Calculated properties

When monoclinic SnLa6Te7 (P21) is calculated with r2SCAN+rVV10, the magnetization M is 0.00 μ_B/atom.
When triclinic Sc11Lu4O21 (P-1) is calculated with PBEsol, the formation energy from the elements is -3.52 eV/atom.